First-principles data

We ran PET-MAD-S 1.6 (machine-learned potential) on CsSnI2Br in Pmmm (remark: without LO-TO splitting) and found that its highest zone-center phonon is 111 cm⁻¹.
We ran PBEsol on TaNbC2 in P-6m2 (at 20 GPa) (remark: without LO-TO splitting) and found that its highest zone-center phonon is 802 cm⁻¹.
When tetragonal Ga₂InBAs₄ in P4̄m2 is calculated with GFN1-xTB (tight binding) (remark: without LO-TO splitting), the highest zone-center phonon is 517 cm⁻¹.
When tetragonal BiSnTl in I4mm is calculated with MACE-MPA-0 (machine-learned potential) (remark: without LO-TO splitting), the highest zone-center phonon is 84 cm⁻¹.
We ran PET-OMat-S (machine-learned potential) on BeGa2SiN4 in I-42m (remark: without LO-TO splitting) and found that its highest zone-center phonon is 766 cm⁻¹.
We ran MACE-MPA-0 (machine-learned potential) on monoclinic ordered Hf₀.₅Ti₀.₅MoN in Pm (remark: without LO-TO splitting) and found that its highest zone-center phonon is 500 cm⁻¹.
When tetragonal NbYSe₄ in I4₁/a is calculated with MACE-MPA-0+D3(BJ) (machine-learned potential) (remark: without LO-TO splitting), the highest zone-center phonon is 217 cm⁻¹.
We ran MACE-MPA-0 (machine-learned potential) on orthorhombic Pb₇Gd₃ in Cmmm (remark: without LO-TO splitting) and found that its highest zone-center phonon is 106 cm⁻¹.
We ran SevenNet-0 (machine-learned potential) on BaCaScNbO6 in R3 (remark: without LO-TO splitting) and found that its highest zone-center phonon is 759 cm⁻¹.
When monoclinic Al₅PdCo₂Ir₂ in C2/m is calculated with PET-OMat-S (machine-learned potential) (remark: without LO-TO splitting), the highest zone-center phonon is 355 cm⁻¹.
When hexagonal SnTaSe₂ in P6₃/mmc is calculated with PBEsol (remark: without LO-TO splitting), the highest zone-center phonon is 282 cm⁻¹.
We ran MACE-MPA-0 (machine-learned potential) on TiVSi in P4/nmm (remark: without LO-TO splitting) and found that its highest zone-center phonon is 375 cm⁻¹.
When rhombohedral Cu₂AgSb₄ in R3̄m is calculated with PET-OMat-S (machine-learned potential) (remark: without LO-TO splitting), the highest zone-center phonon is 147 cm⁻¹.
When tetragonal Al₂CoRh₂FeMn₂ in P4̄m2 is calculated with PBEsol (remark: without LO-TO splitting), the highest zone-center phonon is 355 cm⁻¹.
When tetragonal Sn₂Cu₂Ca in P4/nmm is calculated with PBEsol (remark: without LO-TO splitting), the highest zone-center phonon is 220 cm⁻¹.
We ran MACE-MPA-0 (machine-learned potential) on tetragonal ordered Sr₀.₅Ca₀.₅SnO₃ in P4/mmm (remark: without LO-TO splitting) and found that its highest zone-center phonon is 752 cm⁻¹.
We ran r²SCAN+D3(BJ) on triclinic C₆H₁₂N₂S₄ in P1̄ (at 1 GPa) (remark: doubtful: the cell may not be fully relaxed; without LO-TO splitting) and found that its highest zone-center phonon is 3267 cm⁻¹.
We ran vdW-DF-cx on tetragonal GeCO₄ in I4̄ (remark: without LO-TO splitting) and found that its highest zone-center phonon is 979 cm⁻¹.
When β-BBO (BaB₂O₄) (-1% uniaxial strain along [0001]) is calculated with r2SCAN (remark: without LO-TO splitting), the highest zone-center phonon is 1550 cm⁻¹.
When monoclinic RuMo₄Ti in C2/m is calculated with PET-OMat-S (machine-learned potential) (remark: without LO-TO splitting), the highest zone-center phonon is 279 cm⁻¹.
We ran HSE06 on orthorhombic Ga₂CdZnBa in Imm2 (remark: without LO-TO splitting) and found that its highest zone-center phonon is 170 cm⁻¹.
When hexagonal KRb₂As in P6₃/mmc is calculated with MACE-MPA-0 (machine-learned potential) (remark: without LO-TO splitting), the highest zone-center phonon is 125 cm⁻¹.
We ran rVV10 on monoclinic C₂₈H₂₀N₂O₄ in C2/c (at 1.5 GPa) (remark: without LO-TO splitting) and found that its highest zone-center phonon is 3200 cm⁻¹.
We ran PET-OMat-S (machine-learned potential) on trigonal SnInNaF₆ in P312 (remark: without LO-TO splitting) and found that its highest zone-center phonon is 503 cm⁻¹.